formula, symmetry, case, measured, theory, remark, result
In7GaP2As6, "Pmm2, No. 25", "neutral gallium on the arsenic site (site 2 of 4), supercell of 32 atoms", -, DFT (PBEsol), doubtful, net spin magnetization integrated over the cell 0.335 μB; maximum spin magnetic moment on a single atom 0.052 μB
L21 MnCo2Sn, -, -, "ordered moment 3.6 μB (L2_1, for Mn)", BEEF-vdW, -, electronic density of states near the Fermi level (within about 0.4 eV) 0.416 states/eV per atom; near-EF spin polarization 51.13 %; maximum spin magnetic moment on a single atom 3.167 μB